First-principles data

compound, case, method, remark, result
O interstitial near the amorphous HfO2/amorphous InGaZn4O7 interface, "0.3 Å into the amorphous HfO2 from interface 2, bonded to 1 O at charge +2, bonded to 1 Hf + 1 In + 1 Zn at charge -2", HISS, one site in one model; a metastable level in HSE06; includes a wider rearrangement of the stack; the defect moves or rebonds away from this site; not converged with the cell's size; the same calculation in HSE06 missed its lab check, transition level above valence band of amorphous InGaZn4O7 (0/-1) 2.86 eV
C on O's site near the interface of amorphous Al2O3 on amorphous InGaZn4O7, 6.6 Å into the amorphous InGaZn4O7 from interface 1, r²SCAN, one site in one model; the glass itself may hold the carrier; a nearby site is lower; a lower state of another sort isn't counted; includes a wider rearrangement of the stack; an unsure charge correction; the same calculation in HSE06 missed its lab check, transition level above valence band of amorphous InGaZn4O7 (+6/+4) 0.97 eV